First-principles data

Formula, Symmetry, Method, Result
Ba2Pt6SnAs, C2/m, DFT-r2SCAN, d_NN(Pt–As) 2.49 Å; d_NN(Pt–Sn) 2.66 Å; d_NN(Ba–Pt) 3.22 Å
Ba2Zn3Ge, Fmmm, DFT-r2SCAN, spectral extent of optical hyperbolicity 0.00 eV; average imaginary part of the interband relative permittivity (800–2500 nm) 36
Cs3NpPu2Se6, C2/m, r2SCAN+rVV10, volume 34 A^3/atom
Ti13Nb3, Amm2, DFT-r2SCAN, Nb–Nb nearest-neighbor distance 2.79 Å; d_NN(Ti–Nb) 2.80 Å; Ti–Ti nearest-neighbor distance 2.82 Å
Ba2PuSbO6, C2/m, r2SCAN+U, Bader partial charge averaged over Ba sites 1.58 e; Bader partial charge averaged over Pu sites 2.08 e; Bader partial charge averaged over Sb sites 3.02 e; Bader partial charge averaged over O sites -1.38 e
KHfF5, Immm, r2SCAN shifted to the HSE06 gap, refractive index along the a axis at 589 nm 1.36; refractive index at 589 nm for light polarized along b 1.39; c-axis refractive index at 589 nm 1.40
ZrTiAl, P63/mmc, DFT-r2SCAN, unscreened plasma energy of the conduction electrons 3.72 eV; smallest principal Drude plasma energy ħω_p 3.24 eV; position of the lowest plasmon resonance 16.16 eV; absorptance averaged over the solar spectrum in the opaque limit 45 %; luminous transmittance T_lum for a 10 nm thin film 22 %; spectral extent of optical hyperbolicity 0.00 eV
CsPb(HF2)3, R-3, r2SCAN + SOC, valence-band spin-splitting energy 0.00 meV; spin-splitting coefficient α_VB 0.00 eV Å; CB spin splitting 0.00 meV; conduction band spin splitting parameter α_c 0.00 eV Å
Cu7GaSi2, I4/mmm, DFT-r2SCAN, main component V_zz of the EFG tensor at Ga -0.97 ×10²¹ V/m²; η_Q(Ga) 0.00; Ga quadrupolar coupling constant C_Q (absolute value) 4.01 MHz; highest ν_NQR(Ga) 2.01 MHz; main component V_zz of the EFG tensor at Si 1.96 ×10²¹ V/m²; η_Q(Si) 0.00
C10H10Cl4I2N2O2U, C2/m, r2SCAN + SOC, E_g (r2SCAN+SOC) 2.04 eV
K2SrCdSb2, Pmc21, r2SCAN+rVV10, pressure coefficient of the band gap dE_g/dP 37.9 meV/GPa; calculated hydrostatic deformation potential of the gap (dE_g/dlnV) -1.02 eV; calculated derivative of the smallest direct gap with respect to ln V -1.02 eV; bulk modulus B 27.0 GPa
BaY5Ag6, Cmmm, DFT-r2SCAN, volume 25 A^3/atom
La7Fe2Bi3, Cmmm, r2SCAN+rVV10, formation enthalpy -0.5 eV atom⁻¹
BaYMnO4, Pnma, DFT-HSE06, calculated VBM–CBM gap 2.0 eV
Ti4VZn, C2/m, DFT-r2SCAN, (ρλ)_max (worst transport axis) 43.8 ×10⁻¹⁶ Ω m²
AgPbMnBr6, P312, DFT-HSE06, largest sphere-integrated Mn moment magnitude 4.53 μB; largest sphere-integrated Ag moment magnitude 0.21 μB